Pd in an interstitial position in cristobalite-like GeSe2 in I-42d, tetragonal was studied in r2SCAN+rVV10, where its Bader charge on Pd for defect charge state q = +2 equals 0.23 e, its Bader charge on Pd for defect charge state q = +1 equals 0.18 e and its Bader charge on Pd for defect charge state q = 0 equals 0.02 e.